NbMoS4 (P-6m2) / r2SCAN meta-GGA / N(E) within ~0.4 eV of E_F: 0.353 states/eV per atom
HfZr2TiO8 (Pm), neutral O vacancy (site 6 of 8), 24-atom cell / GGA-PBEsol / largest atomic shift in the host crystal: 0.122 angstrom
CSi3 (No. 160), (11-20) face, film 8.5 angstroms in thickness / GGA-PBEsol / calculated bandgap energy: 0.00 eV
intermetallic RhAl2 (No. 225) / revTPSS / N(E) within ~0.4 eV of E_F: 0.421 states/eV per atom
YAuZn4 (P6/mmm) / PET-MAD-S 1.6 (machine-learned potential) / formation energy from the elements: -0.42 eV/atom
Zr3SnC4 (zirconium tin carbide) (No. 215) / GLLB-SC / direction-averaged hole mass m_h (harmonic mean): 1.112 m_e
theta-Al2O3 (C2/m), (001) surface, 10.9 Å film / DFT-LDA / E_vac − E_CBM: 3.99 eV [lab value: Al2O3 (phase not stated): electron affinity = 1.92 eV]
4H-Ag (No. 194), (0001) face, film 12.1 angstroms in thickness / DFT-LDA / N(E) within ~0.2 eV of E_F: 0.289 states/eV per atom
Mg2H2O3 (No. 164), sheet, layer number N = 1 / revTPSS / ionization potential: 3.86 eV
ordered SrSe0.75S0.25 (No. 221) / r2SCAN+D3(BJ) / formation energy from the elements: -2.43 eV/atom
BeGePAs (No. 160), (11-20) face, film 9.5 angstroms in thickness / GGA-PBE / surface energy per unit area: 0.76 J/m^2
ordered Ga0.4Al0.6As0.6Sb0.4 (No. 160), (11-20) face, film 4.2 angstroms in thickness / GGA-PBEsol / surface energy per unit area: 0.52 J/m^2